At the r2SCAN level, MnCo5Al4 (P4/mmm, #123) shows a shear modulus G of 124 GPa and a Young's modulus of 304 GPa.
At the r2SCAN level, the (2 1 1) face of Tc5Si3 (I4/mcm, #140) shows a workfunction of 4.7 eV.
According to r2SCAN, the (10-12) face of ZrBe2 (P6/mmm, #191) has a surface energy σ of 2.2 J/m².
According to r2SCAN, the (20-21) surface of Mo2N (P63/mmc) has a workfunction of 4.6 eV. As measured, Mo2N (phase not stated) has a work function of 5.33 eV.
At the an optimally tuned hybrid with spin-orbit coupling level, Ca3GaN3 (P6_3/m, #176) shows a calculated band gap of 2.0 eV.
According to r²SCAN, against HSE06's band edges, vanadium substituting for Al in zinc blende aluminum monophosphide has an EC − ED of 1.85 eV, a defect acceptor level above the valence band edge of 2.23 eV, a distance of the deepest charge transition level from the closer band edge of 0.44 eV, a defect luminescence band maximum of 1.64 eV and a classical carrier capture barrier ΔEb of 3.33 eV.
According to r2SCAN, Sc2W3O12 (Pbcn) has a bulk modulus B of 35 GPa.
According to HSE06, ZnAlON (Pmc21) has a HSE06 integrated intensity of the strongest infrared band of 706 km/mol per formula unit, a volume-normalized sum of all IR mode intensities calculated with HSE06 of 68.01 km/mol per Å³, a fraction of the total IR intensity in the strongest line (HSE06) of 23 % and a HSE06 maximum zone-center phonon frequency without the non-analytical term correction of 775 1/cm.